Simulation summary

formula & space group & system & functional & remark & result \\
\hline
calcite-type AlBO3 & R-3c & electrons & r2SCAN with spin–orbit coupling & - & thermoelectric power at 900 K and a carrier density of 1e+18 cm⁻³ -697 uV/K; thermoelectric power at 900 K and a carrier density of 1e+19 cm⁻³ -499 uV/K; thermoelectric power at 900 K and a carrier density of 1e+20 cm⁻³ -304 uV/K; thermoelectric power at 900 K and a carrier density of 1e+21 cm⁻³ -130 uV/K \\
CaLi₂SiO₄ & I4̄2m, No. 121 & electrons in the conduction band & r2SCAN with spin–orbit coupling & - & thermoelectric power at 900 K and a carrier density of 1e+18 cm⁻³ -552 uV/K; thermoelectric power at 900 K and a carrier density of 1e+19 cm⁻³ -356 uV/K; thermoelectric power at 900 K and a carrier density of 1e+20 cm⁻³ -172 uV/K; thermoelectric power at 900 K and a carrier density of 1e+21 cm⁻³ -83 uV/K \\
AgCuIn2Te4 & I-42m & electrons & HSE06 with spin–orbit coupling & - & thermoelectric power at 900 K and a carrier density of 1e+18 cm⁻³ -324 uV/K; thermoelectric power at 900 K and a carrier density of 1e+19 cm⁻³ -258 uV/K; thermoelectric power at 900 K and a carrier density of 1e+20 cm⁻³ -135 uV/K \\
BaTa2O3(AsO4)2 & R-3m & holes & r2SCAN with spin–orbit coupling & - & thermoelectric power at 900 K and a carrier density of 1e+18 cm⁻³ 832 uV/K; thermoelectric power at 900 K and a carrier density of 1e+19 cm⁻³ 634 uV/K; thermoelectric power at 900 K and a carrier density of 1e+20 cm⁻³ 436 uV/K; thermoelectric power at 900 K and a carrier density of 1e+21 cm⁻³ 239 uV/K \\
Hf3Pt4Bi2Sb2 & I-42m & holes & HSE06 with spin–orbit coupling & - & thermoelectric power at 900 K and a carrier density of 1e+18 cm⁻³ 157 uV/K; thermoelectric power at 900 K and a carrier density of 1e+19 cm⁻³ 462 uV/K; thermoelectric power at 900 K and a carrier density of 1e+20 cm⁻³ 285 uV/K; thermoelectric power at 900 K and a carrier density of 1e+21 cm⁻³ 114 uV/K \\
Ga₃Ru & P4₂/mnm, No. 136 & electrons in the conduction band & r2SCAN with spin–orbit coupling & The undoped crystal's own electrons and holes change the coefficient by 10 μV/K or more up to 10¹⁸ per cm³ at 600 K and up to 10²⁰ at 900 K, and the second set's often at heavier doping and lower temperature too. Those values, of which some even have their sign reversed, hang on the gap, and on giving electrons and holes the same relaxation time. HSE06 gives these bands a gap of 0.80 eV & thermoelectric power at 900 K and a carrier density of 1e+18 cm⁻³ 215 uV/K; thermoelectric power at 900 K and a carrier density of 1e+19 cm⁻³ -18 uV/K; thermoelectric power at 900 K and a carrier density of 1e+20 cm⁻³ -346 uV/K; thermoelectric power at 900 K and a carrier density of 1e+21 cm⁻³ -186 uV/K \\
HfZnBa₂S₅ & Cmc2₁, No. 36 & mobile holes (h⁺) & HSE06 with spin–orbit coupling & - & thermoelectric power at 900 K and a carrier density of 1e+18 cm⁻³ 729 uV/K; thermoelectric power at 900 K and a carrier density of 1e+19 cm⁻³ 531 uV/K; thermoelectric power at 900 K and a carrier density of 1e+20 cm⁻³ 336 uV/K; thermoelectric power at 900 K and a carrier density of 1e+21 cm⁻³ 159 uV/K \\
SrNb2O6 & C2/m & electrons & HSE06 with spin–orbit coupling & - & thermoelectric power at 900 K and a carrier density of 1e+18 cm⁻³ -720 uV/K; thermoelectric power at 900 K and a carrier density of 1e+19 cm⁻³ -522 uV/K; thermoelectric power at 900 K and a carrier density of 1e+20 cm⁻³ -326 uV/K; thermoelectric power at 900 K and a carrier density of 1e+21 cm⁻³ -153 uV/K \\
CdHgMg₂Se₄ & I4̄2m, No. 121 & mobile holes (h⁺) & HSE06 with spin–orbit coupling & - & thermoelectric power at 900 K and a carrier density of 1e+18 cm⁻³ 708 uV/K; thermoelectric power at 900 K and a carrier density of 1e+19 cm⁻³ 510 uV/K; thermoelectric power at 900 K and a carrier density of 1e+20 cm⁻³ 316 uV/K; thermoelectric power at 900 K and a carrier density of 1e+21 cm⁻³ 148 uV/K \\
K2PdC2 & P-3m1 & electrons & HSE06 with spin–orbit coupling & - & thermoelectric power at 900 K and a carrier density of 1e+18 cm⁻³ -640 uV/K; thermoelectric power at 900 K and a carrier density of 1e+19 cm⁻³ -442 uV/K; thermoelectric power at 900 K and a carrier density of 1e+20 cm⁻³ -249 uV/K; thermoelectric power at 900 K and a carrier density of 1e+21 cm⁻³ -88 uV/K \\
Cs₃GeF₇ & P4/mbm, No. 127 & electrons in the conduction band & HSE06 with spin–orbit coupling & - & thermoelectric power at 900 K and a carrier density of 1e+18 cm⁻³ -552 uV/K; thermoelectric power at 900 K and a carrier density of 1e+19 cm⁻³ -355 uV/K; thermoelectric power at 900 K and a carrier density of 1e+20 cm⁻³ -170 uV/K \\
AuAgF₆ & R3̄, No. 148 & mobile holes (h⁺) & HSE06 with spin–orbit coupling & - & thermoelectric power at 900 K and a carrier density of 1e+18 cm⁻³ 779 uV/K; thermoelectric power at 900 K and a carrier density of 1e+19 cm⁻³ 614 uV/K; thermoelectric power at 900 K and a carrier density of 1e+20 cm⁻³ 416 uV/K; thermoelectric power at 900 K and a carrier density of 1e+21 cm⁻³ 218 uV/K \\
Cd₃MgS₄ & P4̄3m, No. 215 & mobile holes (h⁺) & HSE06 with spin–orbit coupling & - & thermoelectric power at 900 K and a carrier density of 1e+18 cm⁻³ 770 uV/K; thermoelectric power at 900 K and a carrier density of 1e+19 cm⁻³ 572 uV/K; thermoelectric power at 900 K and a carrier density of 1e+20 cm⁻³ 375 uV/K; thermoelectric power at 900 K and a carrier density of 1e+21 cm⁻³ 187 uV/K \\
β-WLa₂O₆ & - & electrons in the conduction band & DFT-HSE06 & The electrons are so heavy that they may hop rather than move in bands, which the calculation assumes & thermoelectric power at 900 K and a carrier density of 1e+18 cm⁻³ -795 uV/K; thermoelectric power at 900 K and a carrier density of 1e+19 cm⁻³ -596 uV/K; thermoelectric power at 900 K and a carrier density of 1e+20 cm⁻³ -398 uV/K; thermoelectric power at 900 K and a carrier density of 1e+21 cm⁻³ -199 uV/K \\
Y2MgTe4 & C2/m & electrons & HSE06 with spin–orbit coupling & - & thermoelectric power at 900 K and a carrier density of 1e+18 cm⁻³ -706 uV/K; thermoelectric power at 900 K and a carrier density of 1e+19 cm⁻³ -512 uV/K; thermoelectric power at 900 K and a carrier density of 1e+20 cm⁻³ -316 uV/K; thermoelectric power at 900 K and a carrier density of 1e+21 cm⁻³ -133 uV/K \\
WLa₆O₁₂ & R3̄, No. 148 & mobile holes (h⁺) & HSE06 with spin–orbit coupling & The holes are so heavy that they may hop rather than move in bands, which the calculation assumes & thermoelectric power at 900 K and a carrier density of 1e+18 cm⁻³ 848 uV/K; thermoelectric power at 900 K and a carrier density of 1e+19 cm⁻³ 650 uV/K; thermoelectric power at 900 K and a carrier density of 1e+20 cm⁻³ 451 uV/K; thermoelectric power at 900 K and a carrier density of 1e+21 cm⁻³ 251 uV/K \\
Cd₂HgSeS₂ & Cmc2₁, No. 36 & electrons in the conduction band & r2SCAN with spin–orbit coupling & - & thermoelectric power at 900 K and a carrier density of 1e+18 cm⁻³ -350 uV/K; thermoelectric power at 900 K and a carrier density of 1e+19 cm⁻³ -176 uV/K; thermoelectric power at 900 K and a carrier density of 1e+20 cm⁻³ -64 uV/K \\
Li₂AlO₄B & P2₁/c, No. 14 & mobile holes (h⁺) & r2SCAN with spin–orbit coupling & The holes are so heavy that they may hop rather than move in bands, which the calculation assumes & thermoelectric power at 900 K and a carrier density of 1e+18 cm⁻³ 841 uV/K; thermoelectric power at 900 K and a carrier density of 1e+19 cm⁻³ 642 uV/K; thermoelectric power at 900 K and a carrier density of 1e+20 cm⁻³ 444 uV/K; thermoelectric power at 900 K and a carrier density of 1e+21 cm⁻³ 243 uV/K \\
SrGeOSe₂ & P2₁2₁2₁, No. 19 & electrons in the conduction band & r2SCAN with spin–orbit coupling & - & thermoelectric power at 900 K and a carrier density of 1e+18 cm⁻³ -550 uV/K; thermoelectric power at 900 K and a carrier density of 1e+19 cm⁻³ -355 uV/K; thermoelectric power at 900 K and a carrier density of 1e+20 cm⁻³ -186 uV/K; thermoelectric power at 900 K and a carrier density of 1e+21 cm⁻³ -100 uV/K \\
SiAsSe & Pnna, No. 52 & electrons in the conduction band & r2SCAN with spin–orbit coupling & - & thermoelectric power at 900 K and a carrier density of 1e+18 cm⁻³ -764 uV/K; thermoelectric power at 900 K and a carrier density of 1e+19 cm⁻³ -565 uV/K; thermoelectric power at 900 K and a carrier density of 1e+20 cm⁻³ -368 uV/K; thermoelectric power at 900 K and a carrier density of 1e+21 cm⁻³ -175 uV/K \\
Ga₄Ba₃O₉ & P1̄, No. 2 & mobile holes (h⁺) & r2SCAN with spin–orbit coupling & The holes are so heavy that they may hop rather than move in bands, which the calculation assumes & thermoelectric power at 900 K and a carrier density of 1e+18 cm⁻³ 837 uV/K; thermoelectric power at 900 K and a carrier density of 1e+19 cm⁻³ 639 uV/K; thermoelectric power at 900 K and a carrier density of 1e+20 cm⁻³ 441 uV/K; thermoelectric power at 900 K and a carrier density of 1e+21 cm⁻³ 244 uV/K \\
CaHfGeO5 & C2/c & holes & HSE06 with spin–orbit coupling & - & thermoelectric power at 900 K and a carrier density of 1e+18 cm⁻³ 812 uV/K; thermoelectric power at 900 K and a carrier density of 1e+19 cm⁻³ 613 uV/K; thermoelectric power at 900 K and a carrier density of 1e+20 cm⁻³ 415 uV/K; thermoelectric power at 900 K and a carrier density of 1e+21 cm⁻³ 220 uV/K \\
antifluorite Rb₂Se & - & electrons in the conduction band & HSE06 with spin–orbit coupling & - & thermoelectric power at 900 K and a carrier density of 1e+18 cm⁻³ -494 uV/K; thermoelectric power at 900 K and a carrier density of 1e+19 cm⁻³ -298 uV/K; thermoelectric power at 900 K and a carrier density of 1e+20 cm⁻³ -125 uV/K \\
Ag3NSeO3 & R3c & holes & HSE06 with spin–orbit coupling & - & thermoelectric power at 900 K and a carrier density of 1e+18 cm⁻³ 797 uV/K; thermoelectric power at 900 K and a carrier density of 1e+19 cm⁻³ 599 uV/K; thermoelectric power at 900 K and a carrier density of 1e+20 cm⁻³ 400 uV/K; thermoelectric power at 900 K and a carrier density of 1e+21 cm⁻³ 203 uV/K \\